formula & symmetry & theory & remark & result \\
\hline
orthorhombic Fe6Ti5Zr & #65 & r2SCAN & - & mean atoms-in-molecules (AIM) basin volume for Zr 12.7 Å³; mean atoms-in-molecules (AIM) basin volume for Ti 9.6 Å³; mean atoms-in-molecules (AIM) basin volume for Fe 16.3 Å³ \\
C18H33N3O5 & P1 & r2SCAN+rVV10 shifted to the HSE06 gap & - & direct absorption onset at α = 1 μm⁻¹ 6.29 eV; calculated absorption threshold measured from the band-gap energy 0.03 eV; direct absorption onset at α = 10 μm⁻¹ 6.56 eV; optical absorption coefficient for vertical transitions at a wavelength of 589 nm 0.00 per μm; ideal solar cell efficiency for a 0.5 μm thick absorber with direct absorption only 0.0 % \\
Y2Cu3InGa4 & P-4m2 & r2SCAN & - & Fermi-level DOS projected onto Y 4d orbitals (per eV per Y atom) 0.60; Fermi-level DOS projected onto Cu 3d orbitals (per eV per Cu atom) 0.11; Fermi-level DOS projected onto In 5s orbitals (per eV per In atom) 0.014; Fermi-level DOS projected onto In 5p orbitals (per eV per In atom) 0.17; Fermi-level DOS projected onto Ga 4s orbitals (per eV per Ga atom) 0.034; Fermi-level DOS projected onto Ga 4p orbitals (per eV per Ga atom) 0.28 \\
monoclinic Nb2V2W3 & #12 & r2SCAN & - & electric field gradient V_zz at Nb -2.73 ×10²¹ V/m²; quadrupole asymmetry parameter for niobium 0.01; Nb quadrupolar coupling magnitude 21.1 MHz; Nb NQR frequency ν_NQR (highest line) 3.52 MHz; electric field gradient V_zz at V -0.29 ×10²¹ V/m²; quadrupole asymmetry parameter for vanadium 0.29 \\
orthorhombic Ni2PdPt & #47 & r2SCAN & - & formation energy per atom -0.05 eV/atom \\
pyrochlore Er2O7V2 & - & HSE06 & 4f levels left out & calculated energy gap 2.07 eV \\
triclinic C19H12BrN & #2 & r2SCAN + SOC & - & spin-splitting energy ΔE (VB) 0.00 meV; coefficient α of the SOC-induced valence-band spin splitting 0.00 eV Å; CB spin splitting 0.00 meV; conduction-band spin-splitting coefficient α 0.00 eV Å \\
orthorhombic AsPrTe & #62 & r2SCAN+rVV10 & - & mean Bader charge on praseodymium atoms 1.68 e; mean Bader charge on arsenic atoms -0.61 e; mean Bader charge on tellurium atoms -1.07 e \\
hexagonal AuSiY & #194 & r2SCAN & - & electronic DOS at the Fermi energy 0.44 per eV per atom \\
trigonal Ba3CaCo2O8 & #164 & r2SCAN+U & - & bulk modulus B 80 GPa \\
rhombohedral Al3AuTi2 & #166 & r2SCAN & - & unscreened Drude plasma energy 3.67 eV; unscreened plasma energy (minimum over polarisation directions) 3.56 eV; first (lowest) plasmon energy 16.82 eV; solar absorptance at zero transmittance 45 %; visible light transmittance of a 10 nm film 27 %; spectral extent of optical hyperbolicity 0.00 eV \\
FrAgUSe3 & Cmcm & HSE06 & - & calculated energy gap 2.11 eV \\
rhombohedral Ca2Cl6GaNa & #146 & r2SCAN+rVV10 & - & mean Bader charge on sodium atoms 0.89 e; mean Bader charge on calcium atoms 1.60 e; mean Bader charge on gallium atoms 0.75 e; mean Bader charge on chlorine atoms -0.81 e \\
tetragonal BiMn2O6Sr & #107 & r2SCAN+U & - & L* value 43; a* 18; CIE 1976 b* coordinate 5; CIELAB chroma C* 19 \\
rhombohedral CuF6Ta & #148 & r2SCAN & - & m_e* 6.50 m0 \\
tetragonal GaIn2 & #140 & r2SCAN & metallic, and in good metals electrons carry most of the heat & K/μ 9.92; longitudinal elastic wave velocity (v_l) 2.73 km s⁻¹; shear-wave speed c_s 0.81 km s⁻¹; mean sound velocity v_m 0.93 km s⁻¹; Θ_D 96 K; lower limit of lattice thermal conductivity 0.29 W/mK \\
monoclinic MnMoP & #11 & r2SCAN & - & mean atoms-in-molecules (AIM) basin volume for Mo 13.7 Å³; mean atoms-in-molecules (AIM) basin volume for Mn 9.8 Å³; mean atoms-in-molecules (AIM) basin volume for P 14.6 Å³ \\
Tm3Rh3Ga8 & Immm & r2SCAN & - & average interband dielectric loss factor ε″ over the 800–2500 nm band 35 \\
orthorhombic AlY & #57 & r2SCAN & - & electronic DOS at the Fermi energy 0.58 per eV per atom \\
monoclinic Ni3O11P3 & #14 & r2SCAN+U & - & distance to the convex hull 69 meV/atom; mass per unit volume 3.78 g cm⁻³ \\
In4SnSe8 & R3m & r2SCAN+rVV10 & - & hole effective mass m_h* in the (001) plane 1.2 m0; c-axis hole mass m_h,c 1.4 m0 \\
C4H14Cl4CuN2 & P21/c & r2SCAN+rVV10 shifted to the HSE06 gap & - & direct absorption onset at α = 1 μm⁻¹ 3.33 eV; calculated absorption threshold measured from the band-gap energy 0.40 eV; direct absorption onset at α = 10 μm⁻¹ 3.33 eV; optical absorption coefficient for vertical transitions at a wavelength of 589 nm 0.00 per μm; ideal solar cell efficiency for a 0.5 μm thick absorber with direct absorption only 1.8 % \\
CaZr4N6 & Cmcm & r2SCAN & - & K/μ 1.78; longitudinal elastic wave velocity (v_l) 7.58 km s⁻¹; shear-wave speed c_s 4.30 km s⁻¹; mean sound velocity v_m 4.78 km s⁻¹; Θ_D 604 K; lower limit of lattice thermal conductivity 1.6 W/mK \\
Cu6TiGeSe8 & F-43m & r2SCAN & - & electric field gradient V_zz at Cu -1.00 ×10²¹ V/m²; quadrupole asymmetry parameter for copper 0.07; Cu quadrupolar coupling magnitude 5.35 MHz; Cu NQR frequency ν_NQR (highest line) 2.68 MHz; electric field gradient V_zz at Ti 0.00 ×10²¹ V/m²; electric field gradient V_zz at Ge 0.00 ×10²¹ V/m² \\